Calculated properties

Li₁₁AgF₁₂ in #47 by DFT-r2SCAN -> density 3.26 g/cm³, energy above the convex hull of competing phases 47 meV atom⁻¹, atomisation energy per atom 4.24 eV/atom
Mg2CdZn2S5 in P21 by DFT-r2SCAN -> density 3.43 g/cm³, energy above the convex hull of competing phases 18 meV atom⁻¹, atomisation energy per atom 3.43 eV/atom